DFT results

Crystal, Space group, Theory, Energy of formation [eV/atom]
Mg3ScN3, P3_1, r2SCAN meta-GGA, -1.06
Bi2RuO7, Ima2, r2SCAN+rVV10, -0.94
FeSiO4, Cmcm, r2SCAN+U, -2.02
HfNbFeC, I4mm, r2SCAN meta-GGA, -0.43
AgRuTaO5, Imma, r2SCAN meta-GGA, -1.72
Sr2Ag2BiAs, Pmmn, r2SCAN+rVV10, -0.80
SrCaSc2O5, P2_1/m, r2SCAN meta-GGA, -3.53
LaYGa2O6, C2/c, r2SCAN+rVV10, -3.03